Formula; Case; Theory; Remark; Shortest nonbonded H···La distance between adsorbate H and surface La [Å]; Largest Δr(C–H) upon adsorption [Å]
CH4 adsorbate on hexagonal La2O3(0001) bearing 10.0 OH per nm² from hydroxylation; coverage 0.83 per nm², intact; r2SCAN+rVV10; "one of several forms of this termination; the surface is metastable, as it has a lower form"; 3.23; 0.004